When CdF₆Ni (#148) (under uniaxial strain of +2% in the [0001] direction, other dimensions fixed) is calculated with mBJ, the computed smallest valence-to-conduction band gap at the same k-point is 3.604 eV.
We ran LDA on Al₂Bi₂Ca (#194) and found that its ΔHf is -0.25 eV atom⁻¹.
When CoHf₆Se₂ (#189) (uniaxial [1-100] strain of +1.6%) is calculated with r²SCAN, the mean ε_trans is -0.456 %.
We ran TASK on monoclinic NbTe2 (C2/m) and found that its density of electronic states g(E) within roughly 0.4 eV on either side of the Fermi level is 0.360 states/eV per atom.
When HLaS (#187) is calculated with GGA-PBEsol, the hole conductivity effective mass (directional harmonic mean) is 0.404 m₀.
We ran r²SCAN on 4H-CGe (uniaxial [0001] strain of -4.5%) and found that its computed smallest valence-to-conduction band gap at the same k-point is 2.809 eV.
We ran GGA-PBEsol on GeRuTa (#187) (remark: without LO-TO splitting) and found that its highest Γ-point phonon frequency is 278 cm^-1.
We ran HSE on AuCu₂Li (#119) ((110) biaxial strain, ε = +1.6%) and found that its density of electronic states g(E) within roughly 0.2 eV on either side of the Fermi level is 0.217 states/eV per atom and its mean Fermi speed is 12.01 10⁵ m/s.
When In₃Ru (#136) ((110) biaxial strain, ε = +1.5%) is calculated with LDA, the computed band gap Eg is 0.18 eV.
When Cu2HgTiS4 (I-42m) is calculated with MS1, the computed smallest valence-to-conduction band gap at the same k-point is 0.562 eV.
We ran GGA-PBEsol on K3NaAu2As2 (Pm) and found that its electron band mass is 0.25 m₀.
When BaCrO₈V₂ (#164) is calculated with PET-OMat-S (machine-learned potential) (remark: without LO-TO splitting), the highest Γ-point phonon frequency is 988 cm^-1.
When Au₄In₃Sb₂Sn₃ (#160) ((0001) biaxial strain, ε = +1%) is calculated with OFR2, the computed band gap Eg is 0.00 eV.
We ran r²SCAN on LiAsO2 (P4/nmm) and found that its volume per atom is 11.2 Å³/atom.
When CoRh₃ (#221) (uniaxial [110] strain of -1.5%) is calculated with SevenNet-l3i5 (machine-learned potential), the volume per atom is 13.3 Å³/atom.
We ran SevenNet-l3i5 (machine-learned potential) on ScIn2Se4 (Imma) and found that its Hill shear modulus is 13.06 GPa, its Young's modulus E in the Hill approximation is 35.64 GPa, its isotropic Poisson ratio (VRH) is 0.364, its isotropic aggregate VP is 3.493 km/s, its transverse acoustic velocity vT in polycrystalline form is 1.613 km/s and its elastic Debye temperature θD is 178.4 K.